Computed values

* Fm-3m Cu(100) on Fm-3m CaO(100): r2SCAN+rVV10 (remark: this method failed a lab check: work of separation) work of interfacial separation 0.797 J/m²